Ni4GaAl2Si [P4/mmm] by DFT (r2SCAN) -> computed band gap 0.00 eV
Cs₂AgAuBr₆ [I4/mmm] by rev-vdW-DF2 -> density 5.22 g/cm³, energy above competing phases -8 meV/atom